Task: estimate the optB88-vdW//r²SCAN+rVV10 result for the reaction Ru(dmpd)* + H2 → RuH(dmpd)* + H* (with that H on an atom that held the fragment) on amorphous MoO3 with 4.1 OH per nm² (a model of molybdenum's native oxide), carrying the product of O-H* + Ru(dmpd)2 → O-Ru(dmpd)* + Hdmpd (supercell area of 1.46 nm²) (remark: not checked against measurements; one patch of a glass that a learned potential made; the precursor's own reaction is doubtful).
Answer: final-state energy with products adsorbed, relative to reactants at infinite separation -0.36 eV

Q: What does r²SCAN+rVV10 give for the reaction [C4H9O3P]H* + Hf(NMe2)4 → [C4H9O3P]Hf(NMe2)3* + HNMe2 (Hf(NMe2)4 = tetrakis(dimethylamido)hafnium) at a full inhibitor layer of butylphosphonic acid (bound by BuPO3H2 → PC4H10O3* + ½ H2; 4.8 per nm²) on pristine Pt(111) (supercell area of 1.67 nm²) (remark: not checked against measurements; a chelated product may be lower)?
A: The final-state energy with products adsorbed, relative to reactants at infinite separation is -2.75 eV and the ΔE$_{rxn}$ (separated reactants → separated products) is -2.05 eV.

Q: What does RPBE//r²SCAN+rVV10 give for the reaction C5H13O2Si* + H2O → C5H14O3Si + H* at a full inhibitor layer of trimethoxy(propyl)silane (bound by Si(nPr)(OMe)3 → SiC5H13O2* + CH3O*; 1.7 per nm²) on bare (100) face of TiN (supercell area of 1.78 nm²) (remark: r2SCAN+rVV10 missed its lab check on layers' densities and losses; its electronic state is in doubt; other bonds change too)?
A: The final-state energy with products adsorbed, relative to reactants at infinite separation is -0.16 eV and the desorption energy E$_{des}$ of the gas-phase product is -1.32 eV.

Task: estimate the ωB97M-V//r²SCAN+rVV10 result for the reaction Co(CO)3(NO) → Co(CO)2(NO)* + CO on non-crystalline SiO$_{2}$ with 4.1 surface OH groups per square nanometer (supercell area of 1.45 nm²) (remark: not checked against measurements; its electronic state is in doubt; one patch of a glass that a learned potential made; the slab has a lower form).
Answer: final-state energy with products adsorbed, relative to reactants at infinite separation 0.35 eV, ΔE$_{rxn}$ (separated reactants → separated products) 0.47 eV and desorption energy E$_{des}$ of the gas-phase product 0.12 eV

Task: estimate the HSE06-D3(BJ)//r²SCAN+rVV10 result for the reaction [C6H6N]* + HfCp(OMe)3 → OMe* + [C6H6N]Hf(C5H5)(OMe)2 (HfCp(OMe)3 = (cyclopentadienyl)trimethoxohafnium) at a full inhibitor layer of aniline (bound by aniline + OH* → C6H6N* + H2O; 4.2 per nm²), less one molecule per cell, on non-crystalline HfO$_{2}$ with 6.7 surface OH groups per square nanometer (supercell area of 1.19 nm²) (remark: not checked against measurements; one patch of a glass that a learned potential made).
Answer: ΔE$_{rxn}$ (separated reactants → separated products) 0.32 eV

Task: estimate the rev-vdW-DF2//r²SCAN+rVV10 result for the reaction MoCl5 → MoCl4* + Cl* at a full inhibitor layer of aniline (bound by aniline → C6H6N* + H*; 3.6 per nm²), less one molecule per cell, on clean (111) face of CoSi$_{2}$ exposing a Si-Co-Si triple layer (supercell area of 1.10 nm²) (remark: not checked against measurements).
Answer: final-state energy with products adsorbed, relative to reactants at infinite separation -2.63 eV

Task: estimate the rev-vdW-DF2//r²SCAN+rVV10 result for the reaction Ge-H* + MoOCl4 → Ge-MoOCl3* + HCl on 2×1 reconstruction of the Si$_{0.5}$Ge$_{0.5}$ (100) surface terminated with one hydrogen per dimerized atom (supercell area of 1.22 nm²) (remark: not checked against measurements; one random arrangement of the alloy).
Answer: final-state energy with products adsorbed, relative to reactants at infinite separation -0.58 eV, ΔE$_{rxn}$ (separated reactants → separated products) -0.39 eV and desorption energy E$_{des}$ of the gas-phase product 0.19 eV

Q: What does RPBE//r²SCAN+rVV10 give for the reaction Ru(dmpd)2 → C14H21Ru* + H* (by C-H scission; Ru(dmpd)2 = bis(2,4-dimethylpentadienyl)ruthenium) on bare Cu(111) (1.48 nm² cell) (remark: not checked against measurements)?
A: The final-state energy with products adsorbed, relative to reactants at infinite separation is 1.74 eV.

Task: estimate the optB88-vdW//r²SCAN+rVV10 result for the reaction C2H5O* → C2H5* + O* at a full inhibitor layer of ethanol (bound by EtOH → C2H5O* + ½ H2; 5.4 per nm²) on pristine Co(0001) (supercell area of 1.47 nm²) (remark: r2SCAN+rVV10 missed its lab check on layers' densities and losses; the products may lie far above their lowest places).
Answer: ΔE$_{rxn}$ to the adsorbed products 0.39 eV

Q: What does r²SCAN+rVV10 give for the reaction Ru(C5H5)Et(CO)* + H2 → RuH(C5H5)(CO)* + C2H6 on AlN(0001), with NH2 on three in four of the top Al atoms and NH3 on the rest, carrying the product of RuCpEt(CO)2 → Ru(C5H5)Et(CO)* + CO (supercell area of 1.00 nm²) (remark: not checked against measurements; other bonds change too; the gaseous product is hardly bound there; the polar slab has an unscreened field; the precursor's own reaction is doubtful)?
A: The final-state energy with products adsorbed, relative to reactants at infinite separation is -0.57 eV.

Task: estimate the r²SCAN+rVV10 result for the reaction Si-H* + MoCl5 → Si-Cl* + MoHCl4 at a full inhibitor layer of butanethiol (bound by BuSH + NH2* → C4H9S* + NH3; 3.4 per nm²), less one molecule per cell, on Si(100)-(2×1):NH$_{2}$,H (one pair per dimer, NH$_{2}$ confined to one side of the dimer row) (supercell area of 1.18 nm²) (remark: not checked against measurements).
Answer: final-state energy with products adsorbed, relative to reactants at infinite separation -0.88 eV and ΔE$_{rxn}$ (separated reactants → separated products) -0.14 eV

Task: estimate the r²SCAN+rVV10 result for the reaction O-[C3H9Si]* + Ru(EtCp)2 → O-Ru(EtCp)* + [C3H9Si]EtCp (Ru(EtCp)2 = bis(ethylcyclopentadienyl)ruthenium) at a full inhibitor layer of (dimethylamino)trimethylsilane (bound by SiMe3(NMe2) + H* → SiC3H9* + C2H7N; 2.5 per nm²), less one molecule per cell, on amorphous Si$_{2}$N$_{2}$O with surface coverages of 1.7 nm⁻² for NH$_{2}$, 3.4 nm⁻² for OH and 3.4 nm⁻² for NH (supercell area of 1.18 nm²) (remark: not checked against measurements; its edge-sharing tetrahedra may be unusually reactive; one patch of a glass that a learned potential made; the slab has a lower form).
Answer: final-state energy with products adsorbed, relative to reactants at infinite separation 3.02 eV and ΔE$_{rxn}$ (separated reactants → separated products) 3.54 eV

Task: estimate the r²SCAN+rVV10 result for the reaction [C4H9S]* + MoO2Cl2 → Cl* + [C4H9S]MoO2Cl at a full inhibitor layer of butanethiol (bound by BuSH → C4H9S* + ½ H2; 5.7 per nm²) on (0001) face of ruthenium with atomic oxygen adsorbed in one of every four hcp hollows (2×2 periodicity) (supercell area of 1.76 nm²) (remark: not checked against measurements).
Answer: final-state energy with products adsorbed, relative to reactants at infinite separation 0.57 eV and ΔE$_{rxn}$ (separated reactants → separated products) 0.43 eV

Q: What does RPBE//r²SCAN+rVV10 give for the reaction CH3S* + H2 → MeSH + H* at a full inhibitor layer of methanethiol (bound by MeSH → CH3S* + ½ H2; 8.1 per nm²) on pristine W(110) (supercell area of 1.48 nm²) (remark: r2SCAN+rVV10 missed its lab check on layers' densities and losses)?
A: The final-state energy with products adsorbed, relative to reactants at infinite separation is 0.97 eV, the ΔE$_{rxn}$ (separated reactants → separated products) is -0.41 eV and the desorption energy E$_{des}$ of the gas-phase product is -1.38 eV.

Task: estimate the HSE06-D3(BJ)//r²SCAN+rVV10 result for the reaction O-H* + MoO2Cl2 → O-MoO2Cl* + HCl at a full inhibitor layer of trimethoxy(phenyl)silane (bound by SiPh(OMe)3 + H* → SiC8H11O2* + CH4O; 1.8 per nm²), less one molecule per cell, on amorphous Al2O3 with 7.2 OH per nm² (1.11 nm² cell) (remark: not checked against measurements; one patch of a glass that a learned potential made; the slab has a lower form).
Answer: final-state energy with products adsorbed, relative to reactants at infinite separation -1.31 eV and ΔE$_{rxn}$ (separated reactants → separated products) -0.99 eV

Task: estimate the r²SCAN+rVV10 result for the reaction O-H* + Ru(tmm)(CO)3 → O-Ru(CO)3(tmm·H)* (Ru(tmm)(CO)3 = tricarbonyl(trimethylenemethane)ruthenium) at a full inhibitor layer of ethanol (bound by EtOH + OH* → C2H5O* + H2O; 5.7 per nm²), less one molecule per cell, on wurtzite CoO(0001) with 5.7 bridging OH per nm² (a model of cobalt's native oxide) (1.40 nm² cell) (remark: not checked against measurements; a product has no bond to the surface, and might desorb; a surface atom is drawn up, over an unknown barrier; other bonds change too).
Answer: final-state energy with products adsorbed, relative to reactants at infinite separation 1.17 eV

Q: What does RPBE//r²SCAN+rVV10 give for the reaction HfCp(NMe2)3 → C11H22HfN3* + H* (by C-H scission; HfCp(NMe2)3 = (cyclopentadienyl)tris(dimethylamido)hafnium) on bare (100) face of TiC (supercell area of 1.21 nm²) (remark: not checked against measurements)?
A: The final-state energy with products adsorbed, relative to reactants at infinite separation is 2.09 eV.

Q: What does optB88-vdW//r²SCAN+rVV10 give for the reaction Ru(tmm)(CO)3 → Ru(tmm)(CO)2* + CO (Ru(tmm)(CO)3 = tricarbonyl(trimethylenemethane)ruthenium) on Ge(100) (2×1) reconstructed surface with every dimer atom capped by one H (supercell area of 1.28 nm²) (remark: not checked against measurements)?
A: The final-state energy with products adsorbed, relative to reactants at infinite separation is 0.25 eV, the ΔE$_{rxn}$ (separated reactants → separated products) is 0.39 eV and the desorption energy E$_{des}$ of the gas-phase product is 0.14 eV.

Task: estimate the HSE06-D3(BJ)//r²SCAN+rVV10 result for the reaction [C6H6N]* + MoCl5 → Cl* + [C6H6N]MoCl4 at a full inhibitor layer of aniline (bound by aniline + OH* → C6H6N* + H2O; 3.3 per nm²), less one molecule per cell, on hydroxylated hexagonal La2O3(0001), with 10.0 OH per nm² (1.20 nm² cell) (remark: not checked against measurements; in the adsorbed product the ligand only bridges to the surface; its electronic state is in doubt; the slab has a lower form; the surface has many forms, and lower ones may exist).
Answer: final-state energy with products adsorbed, relative to reactants at infinite separation -2.17 eV